amorphous InGaZnO4 of low density (5.53 g/cm³), Ga atom (bonded to 4 O at 1.84 to 1.90 Å), defect-free, quenched sample 3 by HSE06 on r²SCAN geometries (remark: such values missed their lab check; a learned potential made the glass) => ⁷¹Ga NMR quadrupolar coupling parameter C_Q -16.4 MHz